Simulation summary

The (11-20) surface of LiBa2CuP2 (P-6m2) (6.4 Å film) was studied in DFT (LDA), where its calculated energy band gap equals 0.49 eV.